Simulation summary

r²SCAN run on RuSSe (Pmn2_1, no. 31) finished: n(Ru 4d) per atom summed over filled states = 7.1, barycentre of the filled part of the Ru 4d band referenced to the valence band edge Ev = -2.18 eV, n(Se 4p) per atom summed over filled states = 4.1, barycentre of the filled part of the Se 4p band referenced to the valence band edge Ev = -4.30 eV, n(S 3p) per atom summed over filled states = 4.3, barycentre of the filled part of the S 3p band referenced to the valence band edge Ev = -4.54 eV
r²SCAN+rVV10 run on Sb3Y3Zr2 (P6_3/mcm, no. 193) finished: n(Y 4d) per atom summed over filled states = 2.2, DOS-weighted average of E − EF over occupied Y 4d states = -1.90 eV, n(Zr 4d) per atom summed over filled states = 3.2, DOS-weighted average of E − EF over occupied Zr 4d states = -1.77 eV, n(Sb 5s) per atom summed over filled states = 1.5, DOS-weighted average of E − EF over occupied Sb 5s states = -10.07 eV
r²SCAN run on Na3Fe2S4 (Pnma) finished: n(Fe 3d) per atom summed over filled states = 6.3, barycentre of the filled part of the Fe 3d band referenced to the valence band edge Ev = -3.32 eV, n(S 3p) per atom summed over filled states = 5.1, barycentre of the filled part of the S 3p band referenced to the valence band edge Ev = -2.57 eV
r²SCAN run on Ti6RhGe2 (P-62m) finished: n(Ge 4p) per atom summed over filled states = 3.2, DOS-weighted average of E − EF over occupied Ge 4p states = -3.04 eV
r²SCAN run on CrTiW4 (C2/m, no. 12) finished: n(Ti 3d) per atom summed over filled states = 2.9, DOS-weighted average of E − EF over occupied Ti 3d states = -1.81 eV, n(W 5d) per atom summed over filled states = 5.0, DOS-weighted average of E − EF over occupied W 5d states = -2.60 eV, n(Cr 3d) per atom summed over filled states = 5.2, DOS-weighted average of E − EF over occupied Cr 3d states = -1.67 eV
r²SCAN run on AlNdPt (Pnma, no. 62) finished: n(Nd 5d) per atom summed over filled states = 2.2, DOS-weighted average of E − EF over occupied Nd 5d states = -2.71 eV, n(Pt 5d) per atom summed over filled states = 9.0, DOS-weighted average of E − EF over occupied Pt 5d states = -3.83 eV, n(Al 3p) per atom summed over filled states = 2.1, DOS-weighted average of E − EF over occupied Al 3p states = -2.93 eV
r²SCAN run on Ta7(P2O7)8 (P-1) finished: n(Ta 5d) per atom summed over filled states = 2.2, DOS-weighted average of E − EF over occupied Ta 5d states = -7.41 eV, n(P 3p) per atom summed over filled states = 0.9, DOS-weighted average of E − EF over occupied P 3p states = -8.94 eV, n(O 2p) per atom summed over filled states = 4.7, DOS-weighted average of E − EF over occupied O 2p states = -6.82 eV
r²SCAN run on Fe3Pt12W (P4/mmm, no. 123) finished: n(W 5d) per atom summed over filled states = 4.8, DOS-weighted average of E − EF over occupied W 5d states = -4.20 eV, n(Fe 3d) per atom summed over filled states = 6.3, DOS-weighted average of E − EF over occupied Fe 3d states = -4.22 eV, n(Pt 5d) per atom summed over filled states = 9.0, DOS-weighted average of E − EF over occupied Pt 5d states = -3.87 eV
r²SCAN+rVV10 run on C16H19BrO3 (P-1, no. 2) finished: n(C 2p) per atom summed over filled states = 2.8, barycentre of the filled part of the C 2p band referenced to the valence band edge Ev = -4.47 eV, n(H 1s) per atom summed over filled states = 0.7, barycentre of the filled part of the H 1s band referenced to the valence band edge Ev = -4.70 eV, n(O 2p) per atom summed over filled states = 4.5, barycentre of the filled part of the O 2p band referenced to the valence band edge Ev = -3.46 eV
r²SCAN+rVV10 run on C2CaO6Tl2 (R-3m, no. 166) finished: n(O 2p) per atom summed over filled states = 4.8, barycentre of the filled part of the O 2p band referenced to the valence band edge Ev = -3.13 eV
r²SCAN+U run on F6KPuRb2 (C2/m, no. 12) finished: n(Rb 4p) per atom summed over filled states = 6.0, barycentre of the filled part of the Rb 4p band referenced to the valence band edge Ev = -11.45 eV, n(K 3p) per atom summed over filled states = 6.0, barycentre of the filled part of the K 3p band referenced to the valence band edge Ev = -13.41 eV, n(Pu 6d) per atom summed over filled states = 1.0, barycentre of the filled part of the Pu 6d band referenced to the valence band edge Ev = -5.62 eV
r²SCAN run on FrO8Se2Y (P-3, no. 147) finished: n(Y 4d) per atom summed over filled states = 1.1, barycentre of the filled part of the Y 4d band referenced to the valence band edge Ev = -3.01 eV, n(Se 4p) per atom summed over filled states = 1.4, barycentre of the filled part of the Se 4p band referenced to the valence band edge Ev = -5.01 eV, n(O 2p) per atom summed over filled states = 4.9, barycentre of the filled part of the O 2p band referenced to the valence band edge Ev = -1.81 eV
r²SCAN+rVV10 run on C6H16Cl2N2O3 (P21) finished: n(C 2p) per atom summed over filled states = 2.7, barycentre of the filled part of the C 2p band referenced to the valence band edge Ev = -4.67 eV, n(H 1s) per atom summed over filled states = 0.6, barycentre of the filled part of the H 1s band referenced to the valence band edge Ev = -5.32 eV, n(O 2p) per atom summed over filled states = 4.7, barycentre of the filled part of the O 2p band referenced to the valence band edge Ev = -3.46 eV
r²SCAN run on B2FeTa2 (Cmmm, no. 65) finished: n(Ta 5d) per atom summed over filled states = 4.0, DOS-weighted average of E − EF over occupied Ta 5d states = -3.21 eV, n(Fe 3d) per atom summed over filled states = 6.7, DOS-weighted average of E − EF over occupied Fe 3d states = -2.28 eV, n(B 2p) per atom summed over filled states = 2.6, DOS-weighted average of E − EF over occupied B 2p states = -4.87 eV
r²SCAN+U run on B2GeNiO6 (R-3, no. 148) finished: n(B 2p) per atom summed over filled states = 1.0, barycentre of the filled part of the B 2p band referenced to the valence band edge Ev = -4.97 eV, n(O 2p) per atom summed over filled states = 5.0, barycentre of the filled part of the O 2p band referenced to the valence band edge Ev = -3.30 eV
r²SCAN+rVV10 run on C13H14ClN3O3 (P-1, no. 2) finished: n(C 2p) per atom summed over filled states = 2.7, barycentre of the filled part of the C 2p band referenced to the valence band edge Ev = -4.98 eV, n(H 1s) per atom summed over filled states = 0.6, barycentre of the filled part of the H 1s band referenced to the valence band edge Ev = -6.24 eV, n(O 2p) per atom summed over filled states = 4.9, barycentre of the filled part of the O 2p band referenced to the valence band edge Ev = -3.59 eV
r²SCAN+rVV10 run on RbSnTe2Tl (C2/m, no. 12) finished: n(Rb 4p) per atom summed over filled states = 6.0, barycentre of the filled part of the Rb 4p band referenced to the valence band edge Ev = -11.83 eV, n(Tl 6s) per atom summed over filled states = 1.9, barycentre of the filled part of the Tl 6s band referenced to the valence band edge Ev = -5.09 eV, n(Tl 6p) per atom summed over filled states = 1.2, n(Sn 5s) per atom summed over filled states = 1.7
r²SCAN run on CrO7Pb2Te (P2_1/c, no. 14) finished: n(Te 5s) per atom summed over filled states = 1.4, barycentre of the filled part of the Te 5s band referenced to the valence band edge Ev = -8.17 eV, n(Te 5p) per atom summed over filled states = 1.9, barycentre of the filled part of the Te 5p band referenced to the valence band edge Ev = -4.10 eV, n(O 2p) per atom summed over filled states = 4.8, barycentre of the filled part of the O 2p band referenced to the valence band edge Ev = -2.65 eV
r²SCAN run on Ga3La2MgRh4 (P-4m2, no. 115) finished: n(Ga 4s) per atom summed over filled states = 1.2, DOS-weighted average of E − EF over occupied Ga 4s states = -6.86 eV, n(Ga 4p) per atom summed over filled states = 2.1, DOS-weighted average of E − EF over occupied Ga 4p states = -2.81 eV
r²SCAN run on Co2Ga3RhZr3 (P-62m, no. 189) finished: n(Zr 4d) per atom summed over filled states = 3.1, DOS-weighted average of E − EF over occupied Zr 4d states = -2.26 eV, n(Co 3d) per atom summed over filled states = 7.8, DOS-weighted average of E − EF over occupied Co 3d states = -1.96 eV, n(Rh 4d) per atom summed over filled states = 8.3, DOS-weighted average of E − EF over occupied Rh 4d states = -2.81 eV
r²SCAN+rVV10 run on B2Cs2HfO6 (R-3m, no. 166) finished: n(Cs 5p) per atom summed over filled states = 5.9, barycentre of the filled part of the Cs 5p band referenced to the valence band edge Ev = -6.96 eV, n(Hf 5d) per atom summed over filled states = 1.7, barycentre of the filled part of the Hf 5d band referenced to the valence band edge Ev = -3.96 eV, n(B 2p) per atom summed over filled states = 1.1, barycentre of the filled part of the B 2p band referenced to the valence band edge Ev = -4.58 eV
r²SCAN run on Cu2SnTi (P4/mmm, no. 123) finished: n(Cu 3d) per atom summed over filled states = 9.7, DOS-weighted average of E − EF over occupied Cu 3d states = -3.10 eV, n(Ti 3d) per atom summed over filled states = 3.1, DOS-weighted average of E − EF over occupied Ti 3d states = -1.62 eV, n(Sn 5s) per atom summed over filled states = 1.5, DOS-weighted average of E − EF over occupied Sn 5s states = -7.97 eV
r²SCAN run on AcHHgMg (P4/nmm, no. 129) finished: n(H 1s) per atom summed over filled states = 1.1, DOS-weighted average of E − EF over occupied H 1s states = -4.38 eV
r²SCAN run on Eu3Sc2O7 (Cmc21) finished: n(Eu 5d) per atom summed over filled states = 1.1, DOS-weighted average of E − EF over occupied Eu 5d states = -3.74 eV, n(Eu 4f) per atom summed over filled states = 6.4, DOS-weighted average of E − EF over occupied Eu 4f states = -0.93 eV, n(Sc 3d) per atom summed over filled states = 1.2, DOS-weighted average of E − EF over occupied Sc 3d states = -3.88 eV